amorphous Ga-Zn-O with Ga:Zn = 1:1, Zn atom (bonded to 3 O and 1 H; to 4 O without the defect; 2.05 Å from the defect) at an O vacancy holding two H (charge +2; as one H on metal and a hydroxyl; the missing O was bonded to 1 Ga and 2 Zn; nearest metals Ga at 1.7 Å, Zn at 2.1 Å, Zn at 2.1 Å, Zn at 2.9 Å and Zn at 3.8 Å) / LAK on r²SCAN geometries (remark: such values missed their lab check; a learned potential made the glass) / quadrupole coupling C_Q of ⁶⁷Zn: -31.8 MHz
amorphous In-Zn-O with In:Zn = 1:5, Zn atom (bonded to 4 O at 1.93 to 2.09 Å), defect-free, quenched sample 4 / LAK on r²SCAN geometries (remark: such values missed their lab check; a learned potential made the glass) / quadrupole coupling C_Q of ⁶⁷Zn: -25.5 MHz
a-InGaZnO$_{4}$ (low density, 4.75 g/cc), Zn atom (bonded to 4 O; 3.06 Å from the defect) at an O vacancy holding one H (charge +1; as H on metal; the missing O was bonded to 2 In and 1 Ga; nearest metals Ga at 1.7 Å, In at 2.2 Å, In at 2.3 Å, Ga at 3.0 Å and Zn at 3.1 Å) / LAK on r²SCAN geometries (remark: such values missed their lab check; a learned potential made the glass) / quadrupole coupling C_Q of ⁶⁷Zn: 27.0 MHz
amorphous Ga-Zn-O with Ga:Zn = 1:2, Zn atom (with a share of the trapped electrons; neighbours O at 1.97, 2.00 and 2.03 Å; nearest metal Ga at 2.37 Å; 2.61 Å from the defect) at interstitial H (charge -1; as a hydroxyl; nearest metals Zn at 2.4 Å, Zn at 2.5 Å, Zn at 2.6 Å, Zn at 2.6 Å and Ga at 3.2 Å) / LAK on r²SCAN geometries (remark: such values missed their lab check; a learned potential made the glass; metals trap two of the electrons, and in HSE06 such forms are almost never as stable as charge +1; includes a lasting rearrangement of the glass) / quadrupole coupling C_Q of ⁶⁷Zn: 15.8 MHz / field-gradient asymmetry η: 0.69
amorphous InGaZnO_x (In/Ga/Zn molar ratio 1/1/4), Zn atom (bonded to 4 O; to 5 O without the defect; 2.27 Å from the defect) at an O vacancy holding one H (charge -1; as H on metal; the missing O was bonded to 2 Ga and 2 Zn; nearest metals Zn at 1.3 Å, Ga at 1.9 Å, Ga at 2.4 Å, Zn at 2.5 Å and Zn at 2.9 Å) / LAK on r²SCAN geometries (remark: such values missed their lab check; a learned potential made the glass; metals trap two of the electrons, and in HSE06 such forms are almost never as stable as charge +1) / quadrupole coupling C_Q of ⁶⁷Zn: 14.3 MHz
amorphous InGaZnO_x (In/Ga/Zn molar ratio 1/3/6), Zn atom (bonded to 4 O; 2.95 Å from the defect) at an O vacancy with one H 2.9 Å away (charge -1; as H on metal; the missing O was bonded to 1 Ga and 3 Zn; the metals nearest to the vacant site are Zn at 1.7 Å, Ga at 1.7 Å, Zn at 1.7 Å, Zn at 2.6 Å and Zn at 2.9 Å) / r²SCAN (remark: such values missed their lab check; a learned potential made the glass; metals trap two of the electrons, and in HSE06 such forms are almost never as stable as charge +1) / quadrupole coupling C_Q of ⁶⁷Zn: -15.2 MHz / field-gradient asymmetry η: 0.26
amorphous Ga-Zn oxide (Ga:Zn = 1:5), Zn atom (bonded to 4 O; 3.70 Å from the defect) at an O vacancy (charge +2; the missing O was bonded to 4 Zn; nearest metals Zn at 2.0 Å, Zn at 2.2 Å, Zn at 2.6 Å, Zn at 2.9 Å and Zn at 3.3 Å) / HSE06 on r²SCAN geometries (remark: such values missed their lab check; a learned potential made the glass) / quadrupole coupling C_Q of ⁶⁷Zn: -30.8 MHz
amorphous InGaZnO_x (In/Ga/Zn molar ratio 2/1/3), Zn atom (bonded to 4 O at 1.91 to 2.17 Å), defect-free, quenched sample 5 / r²SCAN with semicore states (remark: such values missed their lab check; a learned potential made the glass) / quadrupole coupling C_Q of ⁶⁷Zn: -27.6 MHz
amorphous In-Zn-O with In:Zn = 1:2, Zn atom (bonded to 4 O; 3.69 Å from the defect) at an O vacancy with one H 2.9 Å away (charge -1; as H on metal; the missing O was bonded to 4 Zn; the metals nearest to the vacant site are Zn at 1.5 Å, Zn at 1.6 Å, Zn at 1.8 Å, Zn at 2.3 Å and Zn at 3.2 Å) / r²SCAN (remark: such values missed their lab check; a learned potential made the glass; it may ionize in a larger cell; metals trap two of the electrons, and in HSE06 such forms are almost never as stable as charge +1) / quadrupole coupling C_Q of ⁶⁷Zn: -20.6 MHz / field-gradient asymmetry η: 0.29
amorphous In-Zn oxide (In:Zn = 1:3), Zn atom (bonded to 4 O at 1.92 to 2.00 Å), defect-free, quenched sample 5 / LAK on r²SCAN geometries (remark: such values missed their lab check; a learned potential made the glass) / quadrupole coupling C_Q of ⁶⁷Zn: -15.1 MHz
amorphous In-Zn oxide (In:Zn = 2:1), Zn atom (bonded to 5 O; 3.58 Å from the defect) at interstitial H (charge -1; as H on metal; nearest metals In at 1.9 Å, In at 1.9 Å, In at 2.5 Å, In at 3.1 Å and In at 3.4 Å) / LAK on r²SCAN geometries (remark: such values missed their lab check; a learned potential made the glass; the structure isn't a minimum in HSE06; usually not the lowest form at this charge; includes a lasting rearrangement of the glass) / quadrupole coupling C_Q of ⁶⁷Zn: -17.5 MHz
amorphous InGaZnO_x (In/Ga/Zn molar ratio 5/1/6), Zn atom (bonded to 5 O; 3.57 Å from the defect) at an O vacancy holding two H (charge 0; as two H on metals; the missing O was bonded to 4 Zn; nearest metals Zn at 1.9 Å, Zn at 1.9 Å, Zn at 1.9 Å, Zn at 2.2 Å and Ga at 3.5 Å) / HSE06 on r²SCAN geometries (remark: such values missed their lab check; a learned potential made the glass) / quadrupole coupling C_Q of ⁶⁷Zn: -25.5 MHz
amorphous InGaZnO_x (In/Ga/Zn molar ratio 2/1/2), Zn atom (bonded to 3 O and 1 H; to 4 O without the defect; 1.74 Å from the defect) at an O vacancy with one H 3.2 Å away (charge -1; as H on metal; the missing O was bonded to 1 In, 1 Ga and 2 Zn; the metals nearest to the vacant site are Ga at 1.5 Å, In at 1.9 Å, Zn at 2.2 Å, In at 3.0 Å and In at 3.6 Å) / r²SCAN (remark: such values missed their lab check; a learned potential made the glass; metals trap two of the electrons, and in HSE06 such forms are almost never as stable as charge +1) / quadrupole coupling C_Q of ⁶⁷Zn: 34.6 MHz / field-gradient asymmetry η: 0.12
amorphous Ga-Zn-O with Ga:Zn = 2:1, Zn atom (bonded to 4 O; 3.68 Å from the defect) at an O vacancy (charge 0; the missing O was bonded to 3 Ga; nearest metals Ga at 1.3 Å, Ga at 1.8 Å, Ga at 2.9 Å, Zn at 3.4 Å and Ga at 3.5 Å) / LAK on r²SCAN geometries (remark: such values missed their lab check; a learned potential made the glass; includes a lasting rearrangement of the glass; the sign means little, as η is near 1) / quadrupole coupling C_Q of ⁶⁷Zn: 26.8 MHz